Calculated properties

crystal, theory, remark, result
P212121 BaSiO3(001) on P63/mmc MoS2(0001), r2SCAN+rVV10, -, work of separation per unit area 0.340 J m-2; shortest film–substrate distance 2.98 angstrom; interfacial dipole energy -0.479 eV
bilayer with GeI2 on top of ZrS3, r2SCAN+rVV10 with HSE06 band edges, this method failed a lab check: barrier for holes, hole barrier from ZrS3 into GeI2 -0.372 eV
ML WSi2N4 contacted by VTe2, r2SCAN+rVV10, -, unrelaxed W_sep 0.300 J m-2; monolayer–substrate separation 3.60 angstrom; contact work function 4.70 eV; vacuum level with the sheet relative to that without it -0.143 eV
tetragonal InGaAs2(001) [zincblende (100)] covered by tetragonal Mo2N(001), r2SCAN+rVV10, this method failed a lab check: work of separation, work of separation per unit area 1.90 J m-2
face-centered cubic Au(100)/cubic SiC2N4(100) stack, r2SCAN+rVV10 with HSE06 band edges, this method failed a lab check: a barrier's change between two metals on one substrate, Schottky barrier height for electrons 3.74 eV; Schottky barrier height for holes 1.83 eV
cubic SrN2O6(110) deposited on tetragonal CuGaS2(110), r2SCAN+rVV10 with HSE06 band edges, -, hole barrier from SrN2O6 into CuGaS2 -4.15 eV; electron barrier from CuGaS2 into SrN2O6 -0.552 eV
trigonal HfTe2(0001)/tetragonal Ca4As2O(101) stack, r2SCAN+rVV10 with HSE06 band edges, this method failed a lab check: a barrier's change between two metals on one substrate, Schottky barrier height for electrons 1.71 eV; Schottky barrier height for holes 0.153 eV
bilayer with BiI3 on top of WSe2, r2SCAN+rVV10 with HSE06 band edges, this method failed a lab check: barrier for holes, hole barrier from WSe2 into BiI3 1.57 eV
trigonal CaMg2Bi2(10-11) covered by orthorhombic SnS(100), r2SCAN+rVV10, -, work of separation per unit area 0.492 J m-2; shortest film–substrate distance 2.56 angstrom; interfacial dipole energy 0.165 eV
monoclinic Ag2ZnSiO4(010) covered by orthorhombic BaI2(101), r2SCAN+rVV10, -, work of separation per unit area 0.764 J m-2; shortest film–substrate distance 2.63 angstrom; interfacial dipole energy -0.199 eV
antifluorite K2S(111) covered by orthorhombic Ag3Sn(100), r2SCAN+rVV10, this method failed a lab check: work of separation, work of separation per unit area 0.382 J m-2
cubic Si(110) covered by cubic Ca3BiN(110), r2SCAN+rVV10, -, work of separation per unit area 1.55 J m-2; shortest film–substrate distance 1.75 angstrom; interfacial dipole energy -3.46 eV
Im-3m Cs(111) on R-3m Al4C3(0001), r2SCAN+rVV10, this method failed a lab check: work of separation, work of separation per unit area 0.214 J m-2
"fcc Cu(110) covered by trigonal ZrTe2(0001), lattice match 2", r2SCAN+rVV10, -, work of separation per unit area 1.23 J m-2; shortest film–substrate distance 2.49 angstrom; work function difference (ZrTe2 minus Cu) 0.533 eV
P21/c TaON(100) on 4H SiC(11-20), r2SCAN+rVV10 with HSE06 band edges, -, hole barrier from TaON into SiC -1.08 eV; electron barrier from SiC into TaON -1.15 eV
cubic InP(110) covered by cubic Rb2PtCl6(110), r2SCAN+rVV10, -, work of separation per unit area 0.368 J m-2; shortest film–substrate distance 2.10 angstrom; interfacial dipole energy 0.468 eV